the gas-phase reaction Si(CH3)3(OC(CH3)(CHC(CH3)(O))) → Si(CH3)(OC(CH3)(CHC(CH3)(O))) + C2H6 / PBE0-D3(BJ) (remark: not checked against measurements) / reaction enthalpy at 298 K 143.7 kJ/mol / reaction entropy at 298 K and 1 bar 132 J/(mol K)
gas-phase reaction cyclo[C(CH3)CH2CH2CH2CH2CH] → cyclo[C(CH3)CH2CH2CH2CHCH] + H / ωB97M(2)//PBE0-D3(BJ) (remark: not checked against measurements) / reaction enthalpy at 298 K 352.2 kJ/mol
gas-phase reaction Mo(acac)3 + H2 → MoH(acac)2 + Hacac, acac: acetylacetonato / r2SCAN-D4//PBE0-D3(BJ) (remark: not checked against measurements) / reaction enthalpy at 298 K 195.9 kJ/mol
the gas-phase oxidative addition RhCl(CO) + SiH2Cl2 → Rh(SiH2Cl)Cl2(CO) / r2SCAN-D4//ωB97X-D3(BJ) (remark: the same calculation in ωB97M-V missed its lab check on transition metals' reaction enthalpies) / reaction enthalpy at 298 K -117.2 kJ/mol
the gas-phase protolysis CoCl2 + N2H4 → Co(NH2NH)Cl + HCl / ωB97M-V//ωB97X-D3(BJ) (remark: this method missed its lab check on transition metals' reaction enthalpies) / reaction enthalpy at 298 K 67.9 kJ/mol / Gibbs energy of reaction at 100 °C and 1 bar 64.0 kJ/mol / Gibbs energy of reaction at 200 °C and 1 bar 62.8 kJ/mol / Gibbs energy of reaction at 300 °C and 1 bar 61.4 kJ/mol / Gibbs energy of reaction at 400 °C and 1 bar 59.9 kJ/mol
gas-phase reaction CH3N(CH3)CHO → CH3N(CH2)CHO + H / optB88-vdW//PBE0-D3(BJ) (remark: not checked against measurements) / reaction enthalpy at 298 K 376.6 kJ/mol
vapor-phase SiH₄ addition to MoO₂I₂ producing Mo(SiH₃O)(OH)I₂ / PBE0-D3(BJ)//ωB97X-D3(BJ) (remark: not checked against measurements) / reaction enthalpy at 298 K -87.5 kJ/mol
gas-phase reaction AlH2(NEt2) → AlH + HNEt2 / CCSD(T)//PBE0-D3(BJ) (remark: not checked against measurements) / reaction enthalpy at 298 K 205.5 kJ/mol
gas-phase reaction Si(tBu)(OMe)3 → SiH(OMe)3 + Me2C=CH2 / r2SCAN-D4//PBE0-D3(BJ) (remark: not checked against measurements) / reaction enthalpy at 298 K 110.5 kJ/mol
gas-phase reaction La(iPrCp)3 + H2O → La(iPrCp)2(OH) + iPrCpH / PBE0-D3(BJ) (remark: not checked against measurements) / reaction enthalpy at 298 K 51.8 kJ/mol / reaction entropy at 298 K and 1 bar 65 J/(mol K)
gas-phase formation of IrH(acac)Cl(CO)₂ from Ir(acac)(CO)₂ and HCl via oxidative addition, acac: acetylacetonate / r2SCAN-D4//ωB97X-D3(BJ) (remark: the same calculation in ωB97M-V missed its lab check on transition metals' reaction enthalpies) / reaction enthalpy at 298 K -49.1 kJ/mol
gas-phase reaction Mo(CO)5 + SiF(OH)(OSiH3)2 → MoH(OSiF(OSiH3)2)(CO)5, second reactant: a molecular model of a silanol beside a fluoride; surface modeled: silica / r2SCAN-D4//ωB97X-D3(BJ) (remark: not checked against measurements; the product's new H bridges the metal and a ligand's carbon) / reaction enthalpy at 298 K 11.4 kJ/mol
gas-phase reaction TaMe5 + NH3 → TaMe4(NH2) + CH4 / ωB97M(2)//PBE0-D3(BJ) (remark: not checked against measurements) / reaction enthalpy at 298 K -113.5 kJ/mol
gas-phase reaction MoO2Br2 + Si(OH)(OSiH3)3 → MoO2(OH)Br + SiBr(OSiH3)3, second reactant: a molecular model of a lone silanol; surface modeled: silica / r2SCAN-D4//ωB97X-D3(BJ) (remark: not checked against measurements) / reaction enthalpy at 298 K 45.6 kJ/mol
vapor-phase N₂H₄ addition to MoO₂Cl₂ producing MoO(NH₂NH)(OH)Cl₂ / CCSD(T)//ωB97X-D3(BJ) (remark: not checked against measurements) / reaction enthalpy at 298 K -26.2 kJ/mol
gas-phase H₂ activation by CoCl₂ through oxidative addition to yield CoH₂Cl₂ / ωB97M-V//ωB97X-D3(BJ) (remark: this method missed its lab check on transition metals' reaction enthalpies; a species has a lower, rearranged form; a species is a high-lying doublet, not what would really form) / reaction enthalpy at 298 K 211.4 kJ/mol / Gibbs energy of reaction at 100 °C and 1 bar 251.5 kJ/mol / Gibbs energy of reaction at 200 °C and 1 bar 262.1 kJ/mol / Gibbs energy of reaction at 300 °C and 1 bar 272.8 kJ/mol / Gibbs energy of reaction at 400 °C and 1 bar 283.4 kJ/mol
the gas-phase reaction Al(C2H5)2(dmap) → Al(CH3N(CH2)CH2CH(CH3)O)(C2H5) + C2H6, dmap: 1-dimethylamino-2-propoxide / rev-vdW-DF2//PBE0-D3(BJ) (remark: not checked against measurements) / reaction enthalpy at 298 K 84.7 kJ/mol
the gas-phase reaction CF2CCHCCF → CFCCHCCF + F / optB88-vdW//PBE0-D3(BJ) (remark: not checked against measurements) / reaction enthalpy at 298 K 471.5 kJ/mol
the gas-phase reaction Cu(acac)2 → Cu(CH3C(O)CHCO)(acac) + CH3, acac: acetylacetonate / r2SCAN+rVV10//PBE0-D3(BJ) (remark: not checked against measurements) / reaction enthalpy at 298 K 294.2 kJ/mol
the gas-phase reaction Ru(C2H5)Cp(CO)2 + C6H5OH → Ru(OC6H5)(C2H5)(CO)2 + CpH, second reactant: a molecular model of a phenolic hydroxyl; surface modeled: an oxidised carbon mask, or a resist / PW6B95-D3(BJ)//ωB97X-D3(BJ) (remark: not checked against measurements; the new group bends back onto the metal, which a surface may not allow) / reaction enthalpy at 298 K 142.2 kJ/mol
protonolysis reaction BBr₃(g) + HCOOH(g) → BBr₂OCHO(g) + HBr(g) / r2SCAN-D4//ωB97X-D3(BJ) / reaction enthalpy at 298 K -22.3 kJ/mol
gas-phase insertion pathway from SiH₂I₂ + SiCl₂ to SiH₂ISiCl₂I / PW6B95-D3(BJ)//ωB97X-D3(BJ) / reaction enthalpy at 298 K -144.2 kJ/mol
gas-phase reaction SiMe2(NMe2)2 + HF → SiMeF(NMe2)2 + CH4 / ωB97M(2)//PBE0-D3(BJ) / reaction enthalpy at 298 K -165.4 kJ/mol
protonolysis reaction TaF₅(g) + CH₃OH(g) → Ta(CH₃O)F₄(g) + HF(g) / PBE0-D3(BJ)//ωB97X-D3(BJ) (remark: the same calculation in ωB97M-V missed its lab check on transition metals' reaction enthalpies) / reaction enthalpy at 298 K 6.3 kJ/mol
the gas-phase reaction Al(MeCp)Cl2 → AlHCl2 + cyclo[C(CH2)CHCHCHCH] / rev-vdW-DF2//PBE0-D3(BJ) (remark: not checked against measurements) / reaction enthalpy at 298 K 181.4 kJ/mol
the gas-phase protolysis TiCl4 + N2H4 → Ti(NH2NH)Cl3 + HCl / CCSD(T)//ωB97X-D3(BJ) (remark: the same calculation in ωB97M-V missed its lab check on transition metals' reaction enthalpies) / reaction enthalpy at 298 K -2.4 kJ/mol
gas-phase reaction Ti(N(CH3)2)2Cl2 → Ti(N(CH3)2)2Cl + Cl / optB88-vdW//PBE0-D3(BJ) (remark: not checked against measurements) / reaction enthalpy at 298 K 459.5 kJ/mol
gas-phase conversion of Co(CH₂CHCH₂)(CO)₃ to Co(SiH₃)(CO)₃ via silylation by Si₂H₆ with release of SiH₃CH₂CHCH₂ / CCSD(T)//ωB97X-D3(BJ) (remark: not checked against measurements; a large T1 diagnostic) / reaction enthalpy at 298 K 67.2 kJ/mol
the gas-phase oxidative addition Ru(CO)4 + NH3 → RuH(NH2)(CO)4 / PBE0-D3(BJ)//ωB97X-D3(BJ) (remark: the same calculation in ωB97M-V missed its lab check on transition metals' reaction enthalpies) / reaction enthalpy at 298 K -3.2 kJ/mol
gas-phase ligand exchange GeCl4 + Al(N(CH3)2)3 → GeCl3N(CH3)2 + Al(N(CH3)2)2Cl / PBE0-D3(BJ)//ωB97X-D3(BJ) (remark: not checked against measurements) / reaction enthalpy at 298 K -52.6 kJ/mol
gas-phase reaction Al(C2H5)2Br → Al(C2H5)2 + Br / ωB97M-V//PBE0-D3(BJ) (remark: not checked against measurements) / reaction enthalpy at 298 K 445.5 kJ/mol
gas-phase reaction TiCp2Cl2 + H2O → TiCp2Cl(OH) + HCl / CCSD(T)//PBE0-D3(BJ) (remark: not checked against measurements) / reaction enthalpy at 298 K 46.0 kJ/mol